molybdenum arsenide (Mo<sub>5</sub>As<sub>4</sub>) [I4/m] by r2SCAN, from the optical spectrum → intraband plasma energy ħω_p 3.35 eV
La2InGe2 [P4/mbm] by r2SCAN, from the optical spectrum → intraband plasma energy ħω_p 3.13 eV
Pd<sub>5</sub>Al<sub>3</sub> intermetallic [Pbam] by r2SCAN, from the optical spectrum → intraband plasma energy ħω_p 3.87 eV
Sr4Rh [Cmce] by r2SCAN, from the optical spectrum → intraband plasma energy ħω_p 2.58 eV
lanthanum scandium oxide (LaSc<sub>2</sub>O<sub>4</sub>) [Cmcm] by r2SCAN, from the optical spectrum → intraband plasma energy ħω_p 2.86 eV
Ta<sub>3</sub>Ir<sub>4</sub>Al intermetallic [P4/mmm] by r2SCAN, from the optical spectrum → intraband plasma energy ħω_p 6.63 eV
bismuth selenide (Bi<sub>3</sub>Se<sub>4</sub>) [R-3m] by r2SCAN, from the optical spectrum → intraband plasma energy ħω_p 3.27 eV
titanium vanadium carbide (Ti<sub>5</sub>VC<sub>3</sub>) [C2/m] by r2SCAN, from the optical spectrum → intraband plasma energy ħω_p 3.07 eV
UFe₂Si₂ [I4/mmm] by r2SCAN, from the optical spectrum → intraband plasma energy ħω_p 3.63 eV
Ca<sub>3</sub>CuON<sub>2</sub> [P4/mmm] by r2SCAN, from the optical spectrum → intraband plasma energy ħω_p 2.05 eV
Li<sub>3</sub>Cd<sub>8</sub> intermetallic [R-3m] by r2SCAN+rVV10, from the optical spectrum → intraband plasma energy ħω_p 7.12 eV
uranium nickel germanide (U<sub>2</sub>NiGe<sub>2</sub>) [C2/m] by r2SCAN, from the optical spectrum → intraband plasma energy ħω_p 1.19 eV
DyFe₄Si₂ [Pnnm] by r2SCAN, from the optical spectrum → intraband plasma energy ħω_p 3.13 eV
tantalum niobium carbide (Ta<sub>3</sub>NbC) [C2/m] by r2SCAN, from the optical spectrum → intraband plasma energy ħω_p 5.15 eV
La<sub>3</sub>Ni<sub>4</sub> intermetallic [Cmcm] by r2SCAN+rVV10, from the optical spectrum → intraband plasma energy ħω_p 2.48 eV
titanium phosphide (Ti<sub>3</sub>P) [P4<sub>2</sub>/n] by r2SCAN, from the optical spectrum → intraband plasma energy ħω_p 1.50 eV
SmCuSn intermetallic [P6<sub>3</sub>/mmc] by r2SCAN, from the optical spectrum → intraband plasma energy ħω_p 2.87 eV
LuRe2 [P63/mmc] by r2SCAN, from the optical spectrum → intraband plasma energy ħω_p 4.23 eV
iron titanium nitride (FeTi<sub>6</sub>N<sub>4</sub>) [Cmcm] by r2SCAN+rVV10, from the optical spectrum → intraband plasma energy ħω_p 3.24 eV
scandium bismuth telluride (Sc<sub>2</sub>BiTe) [R-3m] by r2SCAN, from the optical spectrum → intraband plasma energy ħω_p 4.02 eV
ScTi<sub>2</sub>Co<sub>3</sub> intermetallic [P4/mmm] by r2SCAN+rVV10, from the optical spectrum → intraband plasma energy ħω_p 3.93 eV
La<sub>11</sub>Mg<sub>9</sub>Co<sub>4</sub> intermetallic [Cmmm] by r2SCAN, from the optical spectrum → intraband plasma energy ħω_p 2.00 eV
Zr2Co21B6 [Fm-3m] by r2SCAN, from the optical spectrum → intraband plasma energy ħω_p 2.76 eV
titanium tin oxide (Ti<sub>3</sub>SnO) [Cmcm] by r2SCAN, from the optical spectrum → intraband plasma energy ħω_p 3.25 eV
molybdenum cobalt boride (MoCoB) [Pnma] by r2SCAN, from the optical spectrum → intraband plasma energy ħω_p 2.02 eV
Cu<sub>3</sub>In intermetallic [P6<sub>3</sub>/mmc], wavelength: 633, thickness: 10 by PBEsol, from the optical spectrum → intraband plasma energy ħω_p 8.27 eV
Nb<sub>3</sub>Mo<sub>3</sub>Al<sub>2</sub> intermetallic [R32] by r2SCAN, from the optical spectrum → intraband plasma energy ħω_p 2.94 eV
Hf9W4Se [P63/mmc] by r2SCAN, from the optical spectrum → intraband plasma energy ħω_p 2.08 eV
lanthanum magnesium oxide (La<sub>3</sub>MgO) [Pm-3m] by r2SCAN, from the optical spectrum → intraband plasma energy ħω_p 4.38 eV
indium telluride (In<sub>8</sub>Te) [I4/mmm] by r2SCAN, from the optical spectrum → intraband plasma energy ħω_p 6.21 eV
Th<sub>2</sub>Rh<sub>2</sub>Cd intermetallic [P4/mbm] by r2SCAN, from the optical spectrum → intraband plasma energy ħω_p 3.73 eV
Lu<sub>3</sub>Th intermetallic [P6<sub>3</sub>/mmc] by r2SCAN, from the optical spectrum → intraband plasma energy ħω_p 2.72 eV